DFT results

optB88-vdW//rev-vdW-DF2 predicts that the reaction C2H2* → 2 CH* on N-terminated ε-TaN(10-11) (remark: the same calculation in rev-vdW-DF2 missed its lab check; a much lower path may exist) has an energy barrier for the surface reaction from the adsorbed initial state of 2.28 eV and an E_a,app (from the gas-phase reactant) of -1.31 eV.
r2SCAN+rVV10//rev-vdW-DF2 gives the elementary step CH₃C(CH)OH* + * → CH₃C(CH)O* + H* on Ru(101̄5) (remark: the same calculation in rev-vdW-DF2 missed its lab check) an energy barrier for the surface reaction from the adsorbed initial state of 0.55 eV.
RPBE//rev-vdW-DF2 predicts that the dissociation of adsorbed CH₃NCHCH into adsorbed CH₃NCHC and H on the Co/Si-terminated CoSi(100) surface (remark: the barrier may be too low, as DFT didn't follow the whole path) has an energy barrier for the surface reaction from the adsorbed initial state of 0.79 eV.
RPBE//rev-vdW-DF2 gives the reaction AlH(acac)* → Al(acac)* + H* on Al-terminated θ-CuAl2(001) (acac: acetylacetonate) (remark: the surface itself rearranges) an energy barrier for the surface reaction from the adsorbed initial state of 1.07 eV.
rev-vdW-DF2 gives the reaction BHCl2* → BCl2* + H* on Ni(111) (remark: this method missed its lab check) an energy barrier for the surface reaction from the adsorbed initial state of 0.23 eV and an E_a,app (from the gas-phase reactant) of -1.29 eV.
rev-vdW-DF2 predicts that the reaction NH2* → NH* + H* on Si-terminated ZrSi2(021) (axes c < a < b) (remark: this method missed its lab check) has an energy barrier for the surface reaction from the adsorbed initial state of 1.25 eV.
RPBE//rev-vdW-DF2 predicts that the elementary step BNB* + * → BN* + B* on Mo(110) has an energy barrier for the surface reaction from the adsorbed initial state of 1.20 eV.
rev-vdW-DF2 predicts that *CH₂C(CH₂)N → *CH₂CN + *CH₂ on NiSi(111) (Ni/Si-terminated, Si precoverage 13.0 nm⁻²) (periodic surface cell of 1.16 square nanometres) (remark: this method missed its lab check on clean surfaces' barriers; the surface itself rearranges) has an energy barrier for the surface reaction from the adsorbed initial state of 2.49 eV, a reverse activation barrier from the separately adsorbed products of 2.35 eV and a coverage-induced shift of the transition-state energy from its clean-surface value, both relative to the gas phase of 0.90 eV.
rev-vdW-DF2 gives the reaction Ti(N(CH3)2)2(NH2)Cl2* → Ti(N(CH3)2)2(NH2)Cl* + Cl* on N/Ti-terminated TiN(100) (remark: this method missed its lab check) an energy barrier for the surface reaction from the adsorbed initial state of 0.57 eV.
optB88-vdW//rev-vdW-DF2 gives the elementary step COH* + * → CO* + H* on Ir(211) (remark: the same calculation in rev-vdW-DF2 missed its lab check) an energy barrier for the surface reaction from the adsorbed initial state of 0.46 eV.
rev-vdW-DF2 gives the reaction Ni(CO)4* → Ni(CO)3* + CO* on Al/Ni-terminated NiAl(110) precovered with 5.3 CH3 per nm² (periodic surface cell of 0.94 square nanometres) (remark: this method missed its lab check on clean surfaces' barriers; the layer rearranges into a lower form than its reference; counts from the reactant's rearranged layer; the top may be too high, as its layer is in a higher form than the reactant's) an energy barrier for the surface reaction from the adsorbed initial state of 0.15 eV.
rev-vdW-DF2 gives the elementary step CH₃CH₂CH₃* + * → CH₃CH₂CH₂* + H* on Rh(211) (remark: this method missed its lab check) an energy barrier for the surface reaction from the adsorbed initial state of 0.46 eV and an E_a,app (from the gas-phase reactant) of -0.06 eV.